Simulation summary

Task: estimate the DFT-PBEsol result for Mg_3 cluster on α-cristobalite SiO2(101) with 4.9 single silanols per nm² (best structure from the search, no reaction with the substrate) (remark: the same calculation in r2SCAN+rVV10 missed its lab check; may include a change of the surface itself).
Answer: average adatom–adatom binding energy per atom of the cluster, isolated-adatom reference (positive = attractive) 0.20 eV, energy to remove one atom from the cluster as an isolated adatom 0.46 eV, energy per metal atom referenced to the bulk phase of the metal 1.33 eV and energy released per atom on forming the adsorbed cluster from free gas-phase atoms (positive if exothermic) 0.39 eV

Q: What does DFT-r2SCAN give for the Al_Ti substitutional defect at the Σ5 (310)[001] STGB in B1-type TiN (replacing Ti at the most compressed boundary site, coverage of one solute atom per 0.57 nm²) (remark: not checked against measurements)?
A: The energy of the segregated solute minus that of the solute on a substitutional site in bulk TiN is -0.04 eV.

Q: What does DD-PBE0 on HSE06 geometries give for a defect pair of a B-on-Al substitution and a Sc-on-Al substitution (B_Al–Sc_Al) in AlN (charge -1, spin 1/2, about C1 symmetry, nucleus: Al with 4 N at 1.82 to 1.90 Å, 3.25 Å from the atom with the most spin) (remark: the isotropic part lacks core polarization)?
A: The a_iso(²⁷Al) is 55.4 MHz and the axial part b of the aluminum-27 hyperfine interaction (A∥ = A_iso + 2b) is 2.03 MHz.

Q: What does CCSD(T)//ωB97X-D3(BJ) give for the protolytic elimination of HBr from WBr2F3 + HF to form WBrF4 in the gas phase (remark: the same calculation in ωB97M-V missed its lab check on transition metals' reaction enthalpies; strong spin-orbit coupling is left out)?
A: The enthalpy change of the reaction at 298 K is -0.2 kJ/mol.

Task: estimate the RPBE//r2SCAN+rVV10 result for the reaction Ni(py)* + pyridine(g) → Ni(py)2* (py = pyridine) at a top Ni atom (originally bonded to 5 F) on NiF2(110) (1.20 nm² cell) (remark: not checked against measurements; a state may be metastable).
Answer: reaction energy of ligand uptake 0.34 eV

Q: What does r2SCAN ΔSCF on r2SCAN+rVV10 geometries give for an N atom (bonded to 2 C and Hf, and to In of the surface) of intact adsorbed HfCp(NMe2)3 on bare InP(110) (coverage 0.68 per nm²) (remark: its lab check passed, but had no case like this)?
A: The N 1s core ionization energy (relative to the vacuum level of the surface with no adsorbate, calibrated using one experimental peak) is 403.30 eV.

Task: estimate the HISS result for O at an interstitial site in low-density amorphous InGaZnO4, ρ = 5.53 g cm⁻³ (at a site where it rests at charge 0 as a peroxide ion, with O bonded to Zn at 2.00 Å, In at 2.16 Å, and O bonded to Zn at 2.06 Å, Zn at 2.11 Å, In at 2.28 Å) (remark: a learned potential made the glass; not checked against measurements, and a related check on crystals missed; a single hole may be bound too weakly; one site in one model; includes a lasting rearrangement of the glass).
Answer: double acceptor level (-/2-) below E_c 1.72 eV and double acceptor level (-/2-) above E_v 1.72 eV

Q: What does r2SCAN with HSE06 band edges give for an Y-on-Si substitution (Y_Si) in orthorhombic Si2CN4 (Aea2) (remark: this method missed its lab check)?
A: The maximum stable charge state, q_max is 3 e and the minimum stable charge q_min is -1 e.

Q: What does DFT-HSE06 give for As replacing Ga near the interface between an Al2O3 overlayer and In0.5Ga0.5As(110) (distance 9.1 Å into In0.5Ga0.5As from interface 2, (110) lower face of In0.5Ga0.5As meeting Al2O3, site coordinated by 4 As) (remark: one site in one model; this method missed its lab check)?
A: The U_eff (q = +1) is 0.35 eV.

Task: estimate the DFT-r2SCAN result for Ta diffusion via vacancies in orthorhombic TiSi (Pnma) (on the Ti site, paired with a V_Ti, axes b < c < a).
Answer: net Bader charge of the Ta atom in the transition state 0.71 e, local magnetic moment on Ta in the transition state 0.38 Bohr magnetons, relaxation volume ΔV_rel at the transition state 4.8 Å3, minimum Ta-Si distance at the transition state 2.38 Å and minimum Ta-Ti distance at the transition state 2.91 Å

Q: What does DFT-r2SCAN give for C on Ga's site with added H near the interface of Al2O3 on GaN(0001) (5.9 Å from the Al2O3/Ga-face GaN(0001) interface (interface 1), on the GaN side) (remark: one site in one model; the passivant doesn't stay bonded at the defect; the same calculation in HSE06 missed its lab check)?
A: The +2/0 CTL relative to the GaN VBM is 1.62 eV.

Q: What does PBE0-D3(BJ) on r2SCAN+rVV10 geometries give for the reaction Si-CH3 + CH3OH → Si-OCH3 + CH4 of one molecule with one Si-CH3 bond in porous organosilicate glass (SiCOH) with two methyl groups to three Si (modelled as Si27C18O45H54) (at one 1.84 Å bond picked for a low transition state, with the attacked Si bonded to 3 O and 1 C, and the leaving C to 3 H and 1 Si at angles of 110°, 111° and 111° to the bond) (remark: the glass is a bond-switching model)?
A: The computed E_g(Γ) before the molecule arrives is 7.70 eV, the computed E_g (supercell, Γ, pre-reaction complex) is 6.78 eV, the computed E_LUMO − E_HOMO at Γ for the TS cell is 6.66 eV and the computed band gap E_g of the simulation cell (Γ point, product) is 7.53 eV.

Q: What does PBEsol on HSE06 geometries give for a regular Si-Si bond with added 2 H (charge 0; 1.2 Å into the amorphous SiO2 from the interface; nearest its centre are Si at 1.2 Å, H at 1.3 Å and O at 1.5 Å) in a stack of SiO2 film on the Si(001) substrate (remark: atoms' shifts narrowly missed their lab check; one small model of the interface)?
A: The initial-state shift in the 1s binding energy of one oxygen atom caused by the defect centered 5.0 Å away is 0.02 eV, the defect-induced chemical shift of the silicon 2p binding energy (initial state, one atom, lower-valued of 2 environments at 5.2 Å from the defect centre) is -0.16 eV and the defect-induced initial-state Si 2p binding-energy shift for one atom 5.2 Å from the defect center (higher-valued of 2 site types at that distance) is 0.03 eV.

Task: estimate the r2SCAN on r2SCAN+rVV10 geometries result for the adsorbed product of the step N-H* + Zr(NEtMe)4 → N-Zr(NEtMe)3* + HNEtMe on β-Si3N4(0001) surface with 6.0 NH2 and 6.0 NH groups per nm² (areal coverage of 0.67 per square nanometer) (remark: the product may have lower forms).
Answer: adsorption-induced vacuum level shift ΔE_vac (relative to the surface without adsorbate) 0.52 eV

Q: What does optB88-vdW//rev-vdW-DF2 give for the reaction SiH2Cl2* → SiHCl2* + H* on Si-terminated MnP-type RhSi(011) (axes b < a < c) precovered with 4.4 PF3 per nm² (surface cell area 1.58 nm²) (remark: the same calculation in rev-vdW-DF2 missed its lab check on clean surfaces' barriers; it binds differently on the clean surface)?
A: The transition-state energy relative to that on the clean surface, both referenced to the gas phase is 0.54 eV.

Task: estimate the r2SCAN+rVV10 on rescaled r2SCAN geometries result for the F interstitial (F_i) in cubic CoSi2 (Fm-3m) (1 bar F2 atmosphere, in the absence of compound formation) (remark: not checked against measurements; beyond the dilute limit, so only a formal value).
Answer: log₁₀ c_eq (dissolved F atoms per host atom, T = 100 °C) 7.5, log₁₀ c_eq (dissolved F atoms per host atom, T = 400 °C) 2.9 and log₁₀ c_eq (dissolved F atoms per host atom, T = 800 °C) 0.8

Q: What does DFT-HSE06 give for a Mo-on-Ga substitution (Mo_Ga) in beta-Ga2O3 (Ga site in a shell of 6 O, mean radius 2.00 Å, charge states +1 and 0 with net moments of 2 μB and 3 μB respectively) (remark: the host also self-traps holes; such values missed their lab check)?
A: The full width at half maximum of the emission band at 0 K for hole capture at charge 0 is 0.55 eV.

Task: estimate the harmonic transition-state theory on rev-vdW-DF2 result for the reaction NH2NH* → NH2N* + H* on Ir(100) (remark: this method missed its lab check on barriers).
Answer: lg(k_fwd/s⁻¹) at 200 °C 4.7, lg(k_fwd/s⁻¹) at 300 °C 6.4, lg(k_fwd/s⁻¹) at 400 °C 7.7 and log10 of the site-normalized backward rate constant in s⁻¹ at unit coverages, 300 °C 2.7

Task: estimate the ωB97M-V//r2SCAN+rVV10 result for acetylacetone (enol) adsorbed on hydroxylated MgO(111), with 13.1 bridging OH per nm² (undissociated, 1.09 molecules/nm²) (remark: not checked against measurements; at best metastable, as a reacted form is lower in r2SCAN+rVV10).
Answer: binding energy to the surface (negative if bound) -0.64 eV

Task: estimate the CCSD(T)//ωB97X-D3(BJ) result for the gas-phase dissociative electron attachment e⁻ + AsCl2(NHtBu) → AsCl2⁻ + NHtBu (remark: not checked against measurements; a ground state's spin is unsure).
Answer: thermochemical threshold at 0 K 1.09 eV

Q: What does LAK ΔSCF on r2SCAN geometries give for an O atom (bonded to 2 Si at 1.61 to 1.66 Å with an angle of 138°; 2.4 Å from the defect's centre; 3.7 Å into the amorphous SiO2 from the electrode's outer plane) at an O vacancy (1.9 Å into the amorphous SiO2 from the electrode's outer plane) in a stack of TiN(001)/a-SiO2/TiN(001) (+1.7 O/nm²) (remark: atoms' shifts narrowly missed their lab check; one small model of the interface)?
A: The defect-induced shift in the O 1s binding energy of the same atom is -0.82 eV.

Task: estimate the r2SCAN+rVV10//rev-vdW-DF2 result for Rh(Me-amd)(CO)2* → Rh(CH3NC(CH3)NCH2)(CO)2* + H* on Rh(111) with 5.1 C2H5 nm⁻² preadsorbed (1.57 nm² cell, Me-amd: N,N'-dimethylacetamidinate) (remark: the same calculation in rev-vdW-DF2 missed its lab check on clean surfaces' barriers; the slab's lower magnetic state isn't used).
Answer: transition-state energy relative to that on the clean surface, both referenced to the gas phase 2.22 eV

Task: estimate the LAK ΔSCF on r2SCAN geometries result for a Ga atom (with a share of the trapped electrons; neighbours O at 1.88, 1.88 and 1.95 Å; nearest metal Ga at 2.43 Å; 2.11 Å from the defect) at an O vacancy holding one H (charge -1; as H on metal; the missing O was bonded to 1 Ga and 3 Zn; nearest metals Zn at 1.9 Å, Zn at 2.0 Å, Ga at 2.1 Å, Zn at 2.7 Å and Ga at 2.8 Å) in amorphous In-Ga-Zn oxide (In:Ga:Zn = 1:3:6) (remark: not checked against measurements; a learned potential made the glass; metals trap two of the electrons, and in HSE06 such forms are almost never as stable as charge +1; without the cell's charged background, about 0.2 eV higher per unit of positive charge).
Answer: Ga 2p binding energy relative to the average for gallium in the defect-free film -0.45 eV

Q: What does DFT-r2SCAN give for F on O's site in amorphous In-Ga oxide (In:Ga = 3:1) (charge +1, as a fluoride ion, with F bonded to Ga at 1.85 Å, In at 2.33 Å) (remark: a learned potential made the glass)?
A: The largest harmonic vibrational wavenumber with only the defect atoms free to move is 474 cm^-1 and the Bader charge on that F atom is -0.79 e.